α-aluminium oxide [R-3c], missing oxygen atom adjacent to a gallium-on-aluminum substitution, net spin 0 μB at charge 0 and 1 μB at charge -1 by HISS (remark: such values missed their lab check) → FWHM at 0 K of the luminescence from hole capture by a centre of charge -1 0.70 eV
monoclinic hafnium dioxide [P2_1/c], missing oxygen atom adjacent to a silicon-on-hafnium substitution, on the O site with 3 Hf neighbours at a mean 2.08 Å, net spin 1 μB at charge +1 and 0 μB at charge 0, in a metastable form at charge +1 by HISS (remark: one charge is never the lowest (negative U); the host also self-traps holes; such values missed their lab check) → FWHM at 0 K of the luminescence from hole capture by a centre of charge 0 0.60 eV
silicon-I, substitutional tellurium adjacent to substitutional selenium, net spin 0 μB at charge +2 and 1 μB at charge +1 by HISS (remark: such values missed their lab check) → emission linewidth at 0 K for electron capture by the +2 charge state 0.06 eV, FWHM at 0 K of the luminescence from hole capture by a centre of charge +1 0.07 eV